First-principles data

According to PBEsol, ordered Na0.75Li0.25F (Pm-3m, cubic) has a G_Hill of 35.07 GPa, an E_VRH of 86.39 GPa, a maximum phonon frequency at Γ (simulation cell) of 336.8 cm⁻¹, an isotropic Poisson ratio (VRH) of 0.232, a longitudinal sound velocity vl (polycrystalline) of 6.056 km/s and an aggregate shear-wave velocity VS of 3.578 km/s.
At the SevenNet-l3i5 (machine-learned potential) level, CuRuTi2 (P4/mmm, tetragonal) shows a B0 of 169 GPa.